substitutional niobium on an molybdenum site in a-MoN, unweighted average over sites by RPBE on r2SCAN geometries (remark: not checked against measurements; a learned potential made the glass; only 2 sites gave a value; sites were chosen for an easy hop of the host's atom) => dopant–vacancy pair binding energy, adjacent Mo vacancy, positive if attractive 0.15 eV, excess activation energy of vacancy-mediated hopping over Mo's own (hop barrier difference less vacancy binding) -0.45 eV
substitutional beryllium on an molybdenum site in a-Mo2C, unweighted average over sites by RPBE on r2SCAN geometries (remark: not checked against measurements; a learned potential made the glass; sites were chosen for an easy hop of the host's atom) => dopant–vacancy pair binding energy, adjacent Mo vacancy, positive if attractive -0.02 eV, vacancy-mediated migration barrier into an adjacent Mo vacancy 0.64 eV, excess activation energy of vacancy-mediated hopping over Mo's own (hop barrier difference less vacancy binding) -0.16 eV